| compound | functional | remark | bond dissociation energy at 0 K [eV] |
|---|---|---|---|
| the gas-phase dissociation MoHCl3 → MoHCl2 + Cl | CCSD(T)//ωB97X-D3(BJ) | not checked against measurements | 3.87 |
| splitting of a free SnH$_2$(NH$_3$) molecule into neutral SnH(NH$_3$) and H fragments | B2GP-PLYP-D3(BJ)//ωB97X-D3(BJ) | not checked against measurements | 2.67 |
| gas-phase dissociation ZrCp(OH) → ZrCp + OH | B2GP-PLYP-D3(BJ)//ωB97X-D3(BJ) | not checked against measurements; a ground state's spin is unsure | 5.82 |
| splitting of a free GaCl$_2$I molecule into neutral GaClI and Cl fragments | PBE0-D3(BJ)//ωB97X-D3(BJ) | not checked against measurements | 3.97 |